{"compound": "intermetallic CoPd3", "space_group": "P4/mmm, tetragonal", "system": "+1% biaxial strain in the (001) plane", "method": "LDA", "remark": "doubtful", "E(ε) − E(0) [meV atom⁻¹]": 1.928}
{"compound": "ordered LiBa0.5Ca0.5As", "space_group": "P-3m1, trigonal", "method": "LDA", "Debye temperature (elastic) [K]": 340.9}
{"compound": "stannite Cu2CdSiTe4", "space_group": "I-42m, tetragonal", "system": "+0.5% biaxial strain in the (001) plane", "method": "HSE06", "unit cell dimension a [Å]": 6.195, "c [Å]": 11.83, "density [g/cm3]": 5.691, "mean nearest-neighbour (NN) spacing [Å]": 2.594, "shortest bond length from Si to its first coordination sphere [Å]": 2.540, "maximum first-shell bond length around silicon [Å]": 2.540, "expt.": "unstrained Cu2CdSiTe4 (tetragonal, I-42m): a = 6.073 Å, density = 5.8811 g/cm³ (calculated from X-ray cell)"}
{"compound": "ordered Sr0.25Ca0.75S", "space_group": "P4/mmm, tetragonal", "system": "-0.75% uniaxial strain along [110]", "method": "HSE06", "calculated E_gap [eV]": 3.40}
{"compound": "ordered Cd0.5Zn0.5In2O4", "space_group": "R3m, rhombohedral", "method": "MACE-MPA-0 (machine-learned potential)", "average volume per atom [A^3/atom]": 13.8}
{"compound": "NbMoS3Se", "space_group": "P3m1", "method": "SCAN+rVV10", "density of states within about 0.2 eV of the Fermi energy [states/eV per atom]": 0.474}
{"compound": "intermetallic Cr2Ir", "space_group": "Cmcm, orthorhombic", "system": "+3.38% shear strain between [100] and [010]", "method": "r2SCAN", "minimum optical phonon frequency ω_min at the Γ point (imaginary modes negative) [1/cm]": 98.82}
{"compound": "Cs4Cd2SeS3", "space_group": "Cm", "method": "PBEsol", "vt (polycrystal) [km/s]": 1.232, "Debye temperature (elastic) [K]": 126.5}
{"compound": "lanthanum scandium copper oxide LaScCu2O4", "space_group": "P-3m1, trigonal", "method": "r2SCAN", "minimum optical phonon frequency ω_min at the Γ point (imaginary modes negative) [1/cm]": 36.57, "mean clamped-ion dielectric constant": 5.148, "long-wavelength index of refraction (isotropic average)": 2.269, "refractive index difference ne − no": -0.143}
{"compound": "intermetallic Ca2AuBi", "space_group": "Fm-3m, cubic", "system": "-2.25% biaxial strain in the (001) plane, other dimensions held", "method": "SOGGA", "remark": "without LO-TO splitting", "highest optical phonon frequency at Γ [1/cm]": 194}
{"compound": "Ca3Sn2GeTe6", "space_group": "P1, triclinic", "method": "PBEsol", "density [g/cm3]": 5.406, "mean nearest-neighbour (NN) spacing [Å]": 3.012, "unit cell dimension a [Å]": 6.270, "unit cell dimension b [Å]": 7.647, "c [Å]": 8.829, "average bond length from Ge to its 3 closest atoms [Å]": 2.884}
{"compound": "Ca2Rh2Ag", "space_group": "C2/m", "method": "r2SCAN", "density of states within about 0.4 eV of the Fermi energy [states/eV per atom]": 0.660}